Formula & Symmetry & Case & Theory & Remark & Result \\
\hline
clean W(110) surface & - & reaction Mo(PhEt)2 → C16H19Mo* + H* (by C-H scission; Mo(PhEt)2 = bis(ethylbenzene)molybdenum) at a full inhibitor layer of bis(dimethylamino)dimethylsilane (bound by SiMe2(NMe2)2 → SiC4H12N* + C2H6N*; 1.3 per nm²), at a gas pressure of 10 Pa, in a 1.48 nm² simulation cell & transition-state theory on r²SCAN+rVV10 & not checked against measurements; a structure isn't fully relaxed; assumes that the H is carried off; the inhibitors move aside, over an unknown barrier; with estimated vibrations & log10(net TOF / s⁻¹) at 150 °C, without competing reactions -5.7; log10(net TOF / s⁻¹) at 250 °C, without competing reactions -5.2; log10(net TOF / s⁻¹) at 350 °C, without competing reactions -4.8 \\
one Mn atom on suspended single-layer 1H-NbS2 with two vertically aligned S vacancies, one per face & - & - & rev-vdW-DF2 & not checked against measurements; assumes that the spin changes freely & permeation barrier across the sheet, referenced to the landing site 1.80 eV \\
gas-phase dissociative electron attachment e⁻ + Zr(NMe2)(OH)2 → Zr(NMe2)(OH) + OH⁻ & - & - & B2GP-PLYP-D3(BJ)//ωB97X-D3(BJ) & not checked against measurements; a ground state's spin is unsure & thermodynamic threshold energy at 0 K 4.05 eV \\
α-cristobalite SiO2 (101) with silanol number α_OH = 4.9 nm⁻² (single silanols) & - & Hf atom (in C6H19HfN4; bonded to 3 N, and to 2 O of the surface) of the adsorbed product of the step O-Hf(NEtMe)3* + N2H4 → O-Hf(NEtMe)2(NHNH2)* + HNEtMe (earlier: Hf(NEtMe)4 binds at O-H and loses NEtMe as HNEtMe), adsorbed at an areal density of 0.61/nm² & r²SCAN on r²SCAN+rVV10 geometries & the product may have lower forms & Hf Bader charge (ground state) 2.44 e; QTAIM charge of Hf in the presence of the core hole, including the hole's charge 2.49 e; increase in the adsorbate's Bader electron population with the core hole (an overestimate of the charge transfer) 0.24 \\
quartz-type GeO2 & - & H_i center, charge 0, spin 1/2, about C1 symmetry, nucleus: Ge with 3 O at 1.78 to 1.82 Å, with the most spin & r²SCAN on HSE06 geometries & this charge is never the stable one; the isotropic part lacks core polarization & isotropic hyperfine coupling A_iso of the ⁷³Ge nucleus -770 MHz; anisotropic ⁷³Ge hyperfine coupling constant b (A∥ = a + 2b) -15.2 MHz \\
wurtzite GaN alloyed with Gd at 33.3% of the cation sites & - & (0001) layer biaxially strained by +1%, one Ga32Gd16N48 quasirandom cell, no configurational averaging & r²SCAN+rVV10 & - & average volume per cation 27.13 Å^3; axial ratio 1.541; average internal cell parameter u, in units of c 0.3920; in-plane film stress, averaged over the two in-plane directions (tensile > 0) 2.2 GPa \\
H-passivated Si(111) & - & reaction SiCl4(g) + H* → SiCl3* + HCl(g) (exchange with a surface group; the two bonds swap partners) at a surface Si atom, periodic cell with a 1.15 nm² cross section & transition-state theory on r²SCAN+rVV10 & not checked against measurements & log10 of the reaction rate per free site (s⁻¹) from the gas phase at 1 Torr and 400 °C -15.5; log10 of the reaction rate per free site (s⁻¹) from the gas phase at 1 Torr and 600 °C -11.3; log10 of the reaction rate per free site (s⁻¹) from the gas phase at 1 Torr and 800 °C -8.6; log10 of the reaction rate per free site (s⁻¹) from the gas phase at 1 Torr and 1000 °C -6.7; log10 of the first-order rate constant in s⁻¹ for barrier crossing from the adsorbed state at 400 °C -6.5; log10 of the first-order rate constant in s⁻¹ for barrier crossing from the adsorbed state at 600 °C -2.0 \\
(2×2)-O/Ru(0001) (0.25 ML, hcp hollow) & - & C atom (in CH3; bonded to 3 H, and to Ru of the surface) of reacted HfCp2Me2 (split into C11H13Hf (on O) and CH3 (on Ru)), adsorbed at an areal density of 0.99/nm² & r²SCAN ΔSCF on r²SCAN+rVV10 geometries & not checked against measurements; other products may be lower & core-level C 1s binding-energy shift (relative to C bonded to 3 H and Hf in gaseous HfCp2Me2, after adding the adsorbate-free surface's work function) -0.63 eV; initial-state part of the C 1s shift (relative to C bonded to 3 H and Hf in gaseous HfCp2Me2, after adding the adsorbate-free surface's work function) 1.87 eV; final-state (screening) part of the C 1s shift (relative to C bonded to 3 H and Hf in gaseous HfCp2Me2, after adding the adsorbate-free surface's work function) -2.50 eV \\
S-substituted GaN (P63mc, N-site dopant fraction 2.08%, dopant density 9.2×10²⁰ cm⁻³) & - & periodic charge-neutral doping, pristine r2SCAN lattice constants, SOC not included & TASK on r²SCAN geometries & not checked against measurements & VBM energy of the doped crystal relative to the pristine VBM, after alignment at the host cores -0.034 eV; spectral weight retained by the valence band edge 98 %; S-projected weight of the valence-band edge 1.0 %; change in CBM energy due to doping, with the host atom cores as reference -0.025 eV; conduction-band-edge spectral weight after doping 98 %; S-projected weight of the conduction-band edge 0.7 % \\
Pca2_1 Hf0.5Zr0.5O2 (010) slab in vacuum (6 cation layers) & - & polar axis along c, alternating Hf and Zr planes, 1 HF adsorbed per 27 Å² surface cell on each side & LDA on r²SCAN+rVV10 geometries & not checked against measurements & γ_surf (mean of both faces, relative to the crystal and free HF at 0 K) 0.47 J/m^2; relative energy ΔE taking the bulk m-phase (P21/c) and isolated HF at 0 K as zero 174.0 meV per cation; relative energy of the parent bulk polymorph, referenced to bulk monoclinic P21/c 43.3 meV per cation; average adsorption energy E_ads per HF molecule, referenced to the clean slab (negative if favourable) -2.572 eV \\
a-Ta2O5 slab with 4.7 surface OH per nm² & - & reaction O-H* + Hf(OiPr)4 → O-Hf(OiPr)3* + iPrOH (Hf(OiPr)4 = tetraisopropoxohafnium), lateral cell area: 1.27 nm² & ωB97M-V//r²SCAN+rVV10 & not checked against measurements; one patch of a glass that a learned potential made; the path is probably at a poor site; the slab has a lower form & energy change of reaction from isolated reactants to adsorbed products -2.18 eV; energy of the separated products relative to the separated reactants -1.56 eV; ΔE_rxn (separated reactants → separated products, surface annealed) -2.32 eV; desorption energy of the gaseous by-product 0.63 eV \\
trigonal Li7Pb2 & P-3m1, trigonal & r2SCAN lattice parameters and atomic positions & HSE06 + Boltzmann transport with a constant relaxation time & the same calculation in r2SCAN missed its lab check on Hall coefficients for a constant mean free path; so anisotropic that a polycrystal's value can lie far from the mean & 295 K ordinary Hall coeff. (low field, B along a, − for electrons, + for holes) 8.27 ×10⁻¹⁰ m³/C; R_H (ordinary, B → 0, B ∥ c, T = 295 K, negative if electron-like) 9.59 ×10⁻¹⁰ m³/C; ordinary Hall effect (OHE) coefficient averaged over orientations at 295 K (weak field, negative for electrons) 8.71 ×10⁻¹⁰ m³/C \\